Computed values

With PBE0-D3(BJ), we obtain for the gas-phase reaction Al(CH3CH(CH2)CH3)2F → Al(CH3CH(CH2)CH3)F + CH3CH(CH2)CH3 (remark: not checked against measurements) a reaction enthalpy at 298 K of 311.1 kJ/mol and a reaction entropy at 298 K and 1 bar of 196 J/(mol K). With CCSD(T)//PBE0-D3(BJ), we obtain for the gas-phase reaction SiBr3CH3 → SiBr2CH3 + Br (remark: not checked against measurements) a reaction enthalpy at 298 K of 385.1 kJ/mol.